MoRu2Ni (P-6m2) / SevenNet-l3i5 (machine-learned potential) / Hill shear modulus 50.23 GPa / Hill-averaged Young's modulus 141.0 GPa / elastic stiffness c11 324.2 GPa / elastic stiffness c12 233.7 GPa / elastic stiffness c13 162.4 GPa / elastic stiffness c33 437.1 GPa
GaSi$_{2}$Ge (#160) / rev-vdW-DF2 / cell volume per atom 18.5 Å³/atom
Ti$_{2}$WPd (#123) / MACE-MPA-0 (machine-learned potential) (remark: without LO-TO splitting) / highest optical phonon frequency at Γ 274 cm^-1
Co$_{2}$CrTe$_{4}$ (#111) / rVV10 (remark: not the ground state) / ρ$_{calc}$ 6.190 g/cm³ / mean NN distance 2.506 Å / unit-cell parameter a 5.490 Å / c-axis lattice parameter 6.054 Å / average nearest-neighbor distance at the 3-coordinate Te site 2.506 Å
CsKOsO4 (I-4) / MACE-MPA-0 (machine-learned potential) / cell volume per atom 26.8 Å³/atom
LiTlGeF$_{6}$ (#149) / DFT (LDA) / direction-averaged hole mass m$_{h}$ (harmonic mean) 1.156 m0
MoW$_{3}$ (#123) / AM05+SOC / theoretical band gap 0.00 eV
MoTaNbC3 (P-3m1) / hybrid DFT (HSE06) / elastic stiffness c33 605.2 GPa / elastic stiffness c44 270.0 GPa / Poisson's ratio (Voigt–Reuss–Hill average) 0.228 / polycrystalline longitudinal sound velocity 7.935 km/s / transverse wave speed c$_{T}$ in a polycrystalline solid 4.711 km/s / Debye temperature Θ$_{D}$ from the average sound velocity 704.5 K